Within rev-vdW-DF2, Ir(acac)3(ads) → Ir(acac)2(ads) + acac(ads) on acac-precovered Ir(111) (1.9 acac/nm²) (1.61 nm² cell, acac: acetylacetonate) (remark: this method missed its lab check on clean surfaces' barriers; an adsorbed state may be short-lived; the barrier may be too high, as the path starts above the reactants' lowest state; DFT didn't follow the whole path) is found to have a forward activation barrier from the adsorbed reactant of 2.05 eV.
Within LAK on r2SCAN geometries, an O atom (bonded to 1 In, 1 Ga and 2 Zn; 2.71 Å from the defect) at interstitial H (charge -1; as H on metal; nearest metals Zn at 1.7 Å, Ga at 1.9 Å, Ga at 2.8 Å, In at 2.8 Å and Zn at 2.9 Å) in amorphous In-Ga-Zn-O (In:Ga:Zn = 1:3:6) (remark: such values missed their lab check; a learned potential made the glass; usually not the lowest form at this charge; the sign means little, as η is near 1) is found to have a nuclear quadrupole coupling constant C_Q of ¹⁷O of -2.34 MHz.